Computed values

With rev-vdW-DF2, we obtain for N absorbed interstitially just beneath the TiSi(210) surface with Si/Ti termination (axes b < c < a, 1.0 N atoms/nm², most stable site up to 2.15 Å deep) a N height above the topmost atoms of the clean surface of -1.93 Å, a closest nitrogen–titanium contact distance of 1.97 Å, a closest nitrogen–silicon contact distance of 1.97 Å and an atoms-in-molecules (AIM) charge of nitrogen of -1.71 e.